DFT results

gaseous Ta(O)Me3⁺, doublet, cation of: trimethyloxotantalum by ωB97X-D3(BJ) => lowest Hirshfeld spin population among the CH3 ligands 0.02, highest Hirshfeld-integrated spin density on a single methyl ligand 0.75
gaseous PtHMe3⁻, doublet, anion of: hydridotrimethylplatinum by ωB97X-D3(BJ) => lowest Hirshfeld spin population among the CH3 ligands 0.02, highest Hirshfeld-integrated spin density on a single methyl ligand 0.20